Computed values

PtBi2 (platinum dibismuthide) (space group I4/mmm, tetragonal) was studied in MACE-MPA-0 (machine-learned potential), where its formation energy equals -0.14 eV/atom. TiTaCoAl3(0 1 0) surface (space group Amm2, orthorhombic) (5.5 Å thick layer) was studied in DFT-r2SCAN, where its mean distance to the nearest neighbour equals 2.598 Å, its distance between the film's outermost nuclei equals 3.987 Å and its shortest distance between two atoms equals 2.441 Å.